When the (100) facet of CaPtAuAl2 (P4/nmm, #129) (8.6 Å film) is calculated with HISS+SOC, the work function is 3.94 eV. We ran BEEF-vdW on the (11-20) facet of Ba2RhNi (R3m, #160) (4.2 Å film) and found that its work function is 2.69 eV. We ran DFT-PBEsol on the (001) surface of Ta2Ru (I4/mmm) (9.7 Å film) and found that its work function is 4.27 eV. We ran DFT (r2SCAN) on a film, in (001) orientation, of La4GeSb (about 9 Å thick (on the ordered crystal's own axes), with As for the outermost Sb) and found that its work function is 3.13 eV.